Simulation summary

crystal, system, method, remark, result
isolated neutral Li–Na atom pair, "zero of energy at infinitely separated atoms, lowest electronic state obtained", scalar-relativistic ωB97M-V, not checked against measurements, interaction energy at a separation of 1.2 Å 5.497 eV; interaction energy at a separation of 1.3 Å 3.952 eV; interaction energy at a separation of 1.4 Å 2.894 eV; interaction energy at a separation of 1.5 Å 2.120 eV; interaction energy at a separation of 1.6 Å 1.517 eV; interaction energy at a separation of 1.8 Å 0.616 eV
isolated neutral Mg–Nb atom pair, "zero of energy at infinitely separated atoms, lowest electronic state obtained", scalar-relativistic CCSD(T), not checked against measurements, interaction energy at a separation of 0.9 Å 142.0 eV; interaction energy at a separation of 1 Å 97.54 eV; interaction energy at a separation of 1.1 Å 66.18 eV; interaction energy at a separation of 1.2 Å 44.52 eV; interaction energy at a separation of 1.3 Å 29.95 eV; interaction energy at a separation of 1.4 Å 20.33 eV
isolated neutral Ar–Sc atom pair, "zero of energy at infinitely separated atoms, lowest electronic state obtained", scalar-relativistic ωB97M-V, not checked against measurements, interaction energy at a separation of 0.5 Å 851.2 eV; interaction energy at a separation of 0.6 Å 517.4 eV; interaction energy at a separation of 0.7 Å 330.9 eV; interaction energy at a separation of 0.8 Å 207.7 eV; interaction energy at a separation of 0.9 Å 131.5 eV; interaction energy at a separation of 1 Å 88.25 eV
isolated neutral Cs–Bi atom pair, "zero of energy at infinitely separated atoms, lowest electronic state obtained", scalar-relativistic ωB97M-V, "not checked against measurements; lacks spin-orbit coupling, which matters here", interaction energy at a separation of 1.2 Å 180.1 eV; interaction energy at a separation of 1.3 Å 124.0 eV; interaction energy at a separation of 1.4 Å 86.69 eV; interaction energy at a separation of 1.5 Å 61.08 eV; interaction energy at a separation of 1.6 Å 43.14 eV; interaction energy at a separation of 1.8 Å 21.37 eV
isolated neutral Ni–Se atom pair, "zero of energy at infinitely separated atoms, lowest electronic state obtained", scalar-relativistic PBE0, not checked against measurements, interaction energy at a separation of 1.2 Å 34.83 eV; interaction energy at a separation of 1.3 Å 20.27 eV; interaction energy at a separation of 1.4 Å 11.11 eV; interaction energy at a separation of 1.5 Å 5.292 eV; interaction energy at a separation of 1.6 Å 1.628 eV; interaction energy at a separation of 1.8 Å -1.946 eV
an isolated pair of neutral Mn and Ba atoms, "lowest electronic state found, relative to the separate atoms", scalar-relativistic ωB97M-V, not checked against measurements, interaction energy at a separation of 2.2 Å 1.815 eV; interaction energy at a separation of 2.4 Å 1.346 eV; interaction energy at a separation of 2.6 Å 1.111 eV
isolated neutral Lu–Os atom pair, "zero of energy at infinitely separated atoms, lowest electronic state obtained", scalar-relativistic r2SCAN, not checked against measurements, interaction energy at a separation of 0.45 Å 7151.9 eV; interaction energy at a separation of 0.5 Å 5026.5 eV; interaction energy at a separation of 0.6 Å 2547.7 eV; interaction energy at a separation of 0.7 Å 1366.1 eV; interaction energy at a separation of 0.8 Å 767.5 eV; interaction energy at a separation of 0.9 Å 441.5 eV
isolated neutral P–Ti atom pair, "zero of energy at infinitely separated atoms, lowest electronic state obtained", scalar-relativistic r2SCAN, not checked against measurements, interaction energy at a separation of 0.45 Å 981.8 eV; interaction energy at a separation of 0.5 Å 734.3 eV; interaction energy at a separation of 0.6 Å 441.5 eV; interaction energy at a separation of 0.7 Å 284.5 eV
isolated neutral Be–P atom pair, "zero of energy at infinitely separated atoms, lowest electronic state obtained", scalar-relativistic r2SCAN, not checked against measurements, interaction energy at a separation of 0.3 Å 697.9 eV; interaction energy at a separation of 0.35 Å 497.6 eV; interaction energy at a separation of 0.4 Å 359.5 eV; interaction energy at a separation of 0.45 Å 263.4 eV; interaction energy at a separation of 0.5 Å 195.9 eV; interaction energy at a separation of 0.6 Å 113.9 eV
an isolated pair of neutral N and Tc atoms, "lowest electronic state found, relative to the separate atoms", scalar-relativistic r2SCAN, not checked against measurements; r2SCAN's free Tc atom has a configuration that isn't the lowest in CCSD(T), interaction energy at a separation of 0.7 Å 194.9 eV; interaction energy at a separation of 0.8 Å 106.1 eV; interaction energy at a separation of 0.9 Å 56.80 eV; interaction energy at a separation of 1 Å 29.13 eV; interaction energy at a separation of 1.1 Å 13.32 eV; interaction energy at a separation of 1.2 Å 4.231 eV
an isolated pair of neutral He and Cs atoms, "lowest electronic state found, relative to the separate atoms", scalar-relativistic PBE0, not checked against measurements, interaction energy at a separation of 1.4 Å 9.390 eV; interaction energy at a separation of 1.5 Å 6.884 eV; interaction energy at a separation of 1.6 Å 5.021 eV; interaction energy at a separation of 1.8 Å 2.631 eV; interaction energy at a separation of 2 Å 1.365 eV; interaction energy at a separation of 2.2 Å 0.715 eV
an isolated pair of neutral Rh and Ir atoms, "lowest electronic state found, relative to the separate atoms", scalar-relativistic LDA, not checked against measurements, interaction energy at a separation of 0.9 Å 403.4 eV; interaction energy at a separation of 1 Å 240.3 eV
an isolated pair of neutral Fe and Zr atoms, "lowest electronic state found, relative to the separate atoms", scalar-relativistic Hartree-Fock, not checked against measurements, interaction energy at a separation of 0.6 Å 951.0 eV; interaction energy at a separation of 0.7 Å 533.0 eV; interaction energy at a separation of 0.8 Å 295.4 eV; interaction energy at a separation of 0.9 Å 169.9 eV; interaction energy at a separation of 1 Å 101.3 eV; interaction energy at a separation of 1.1 Å 62.12 eV
isolated neutral As–Kr atom pair, "zero of energy at infinitely separated atoms, lowest electronic state obtained", scalar-relativistic LDA, not checked against measurements, interaction energy at a separation of 0.7 Å 596.1 eV; interaction energy at a separation of 0.8 Å 353.3 eV; interaction energy at a separation of 0.9 Å 222.5 eV; interaction energy at a separation of 1 Å 146.0 eV; interaction energy at a separation of 1.1 Å 97.71 eV; interaction energy at a separation of 1.2 Å 65.79 eV
an isolated pair of neutral P and Cd atoms, "lowest electronic state found, relative to the separate atoms", scalar-relativistic Hartree-Fock, not checked against measurements, interaction energy at a separation of 0.6 Å 778.3 eV; interaction energy at a separation of 0.7 Å 480.2 eV; interaction energy at a separation of 0.8 Å 294.2 eV; interaction energy at a separation of 0.9 Å 179.4 eV; interaction energy at a separation of 1 Å 112.4 eV; interaction energy at a separation of 1.1 Å 72.71 eV
isolated neutral Cr–Y atom pair, "zero of energy at infinitely separated atoms, lowest electronic state obtained", scalar-relativistic r2SCAN, not checked against measurements, interaction energy at a separation of 0.6 Å 886.5 eV; interaction energy at a separation of 0.7 Å 522.9 eV; interaction energy at a separation of 0.8 Å 304.9 eV; interaction energy at a separation of 0.9 Å 180.2 eV; interaction energy at a separation of 1 Å 110.5 eV; interaction energy at a separation of 1.1 Å 67.70 eV
an isolated pair of neutral S and K atoms, "lowest electronic state found, relative to the separate atoms", scalar-relativistic PBE0, not checked against measurements, interaction energy at a separation of 1.6 Å 7.031 eV; interaction energy at a separation of 1.8 Å 2.311 eV; interaction energy at a separation of 2 Å -0.281 eV; interaction energy at a separation of 2.2 Å -1.621 eV
isolated neutral P–S atom pair, "zero of energy at infinitely separated atoms, lowest electronic state obtained", scalar-relativistic PBE0, not checked against measurements, interaction energy at a separation of 0.4 Å 1158.8 eV; interaction energy at a separation of 0.45 Å 840.7 eV; interaction energy at a separation of 0.5 Å 621.1 eV; interaction energy at a separation of 0.6 Å 360.8 eV; interaction energy at a separation of 0.7 Å 225.7 eV; interaction energy at a separation of 0.8 Å 149.0 eV
isolated neutral Mg–Ta atom pair, "zero of energy at infinitely separated atoms, lowest electronic state obtained", scalar-relativistic LDA, "not checked against measurements; lacks spin-orbit coupling, which matters here", interaction energy at a separation of 2.6 Å -0.761 eV
isolated neutral Al–Ta atom pair, "zero of energy at infinitely separated atoms, lowest electronic state obtained", scalar-relativistic MP2, "not checked against measurements; lacks spin-orbit coupling, which matters here", interaction energy at a separation of 0.9 Å 175.0 eV; interaction energy at a separation of 1 Å 113.8 eV; interaction energy at a separation of 1.1 Å 73.24 eV; interaction energy at a separation of 1.2 Å 47.33 eV; interaction energy at a separation of 1.3 Å 30.94 eV; interaction energy at a separation of 1.4 Å 20.29 eV
isolated neutral Te–Te atom pair, "zero of energy at infinitely separated atoms, lowest electronic state obtained", scalar-relativistic ωB97M-V, not checked against measurements, interaction energy at a separation of 0.35 Å 9777.5 eV; interaction energy at a separation of 0.4 Å 6861.3 eV; interaction energy at a separation of 0.45 Å 4962.6 eV; interaction energy at a separation of 0.5 Å 3672.8 eV; interaction energy at a separation of 0.6 Å 2071.6 eV; interaction energy at a separation of 0.7 Å 1227.2 eV
isolated neutral Zn–Sr atom pair, "zero of energy at infinitely separated atoms, lowest electronic state obtained", scalar-relativistic LDA, not checked against measurements, interaction energy at a separation of 3.25 Å -0.189 eV; interaction energy at a separation of 3.5 Å -0.230 eV
isolated neutral Sr–Hf atom pair, "zero of energy at infinitely separated atoms, lowest electronic state obtained", scalar-relativistic CCSD(T), "not checked against measurements; lacks spin-orbit coupling, which matters here", interaction energy at a separation of 1.1 Å 145.7 eV; interaction energy at a separation of 1.2 Å 96.81 eV; interaction energy at a separation of 1.3 Å 65.02 eV; interaction energy at a separation of 1.4 Å 44.11 eV; interaction energy at a separation of 1.5 Å 30.20 eV; interaction energy at a separation of 1.6 Å 20.82 eV
isolated neutral Cs–Ir atom pair, "zero of energy at infinitely separated atoms, lowest electronic state obtained", scalar-relativistic ωB97M-V, "not checked against measurements; lacks spin-orbit coupling, which matters here", interaction energy at a separation of 1.2 Å 134.3 eV; interaction energy at a separation of 1.3 Å 84.93 eV; interaction energy at a separation of 1.4 Å 53.47 eV; interaction energy at a separation of 1.5 Å 33.22 eV; interaction energy at a separation of 1.6 Å 20.11 eV; interaction energy at a separation of 1.8 Å 6.258 eV